DFT results

ordered Sn0.5Ge0.5Se [Pmc2_1], 2D sheet, 1 layer | DFT-LDA (remark: doubtful) | E_vac − E_CBM 4.08 eV
Ta2O5 [Cmmm], (010) surface, 13.1 Å film | GGA-PBE | E_vac − E_CBM 4.61 eV; vs observed: Ta2O5 (phase not stated): electron affinity 3.3 eV
zabuyelite (Li2CO3) [C2/c], (001) surface, 8.7 Å film | r²SCAN | E_vac − E_CBM 0.59 eV
cubic gallium phosphide (110) surface, 11.5 Å film | PBEsol+D3 | E_vac − E_CBM 4.32 eV; vs observed: electron affinity 3.45 eV (single crystal, (110) face, cleaved surface, approximate preliminary value, photoemission)
WMoS4 [Pmmn], sheet, 1 layer | DFT-LDA | E_vac − E_CBM 4.28 eV
Si3Ge2Sn (11-20) surface [P3m1], 6.0 Å film, hydrogen-capped | r²SCAN | E_vac − E_CBM 3.16 eV
hexagonal diamond silicon (0001) surface [P6_3/mmc], 9.5 Å film, hydrogen-capped | GGA-PBEsol | E_vac − E_CBM 3.58 eV
magnesium sulfide (10-10) surface [P6_3mc], 6.9 Å film | RPBE | E_vac − E_CBM 2.75 eV
PdPtSe2S2 [P-1], sheet, 2 layers | DFT-LDA | E_vac − E_CBM 4.56 eV
ordered Ge0.5Si0.5O2 (010) surface [P2_1/c], 4.4 Å film | GGA-PBE | E_vac − E_CBM 5.61 eV
Ga3As2Sb (010) surface [Cc], 10.7 Å film | GGA-PBEsol | E_vac − E_CBM 4.00 eV
ordered In0.25Ga0.75P (11-20) surface [P3m1], 7.9 Å film | r²SCAN | E_vac − E_CBM 3.73 eV
rock-salt CsCl [Fm-3m], (001) surface, 13.8 Å film | HSE06@PBE | E_vac − E_CBM 0.85 eV
ordered PbSe0.6Te0.4 (100) surface [C2/m], 6.5 Å film | GGA-PBE | E_vac − E_CBM 4.19 eV
BiSb3Se3Te3, neutral vacant Se site (next to 2 Bi and 4 Sb) in a sheet, 20-atom cell | PBEsol+D3(BJ) (remark: doubtful) | E_vac − E_CBM 4.10 eV
monoclinic gallium telluride [C2/m], 2D sheet, 2 layers | PBE+D4 (remark: doubtful: the k-mesh, or the interpolation on it, may be too coarse) | E_vac − E_CBM 3.40 eV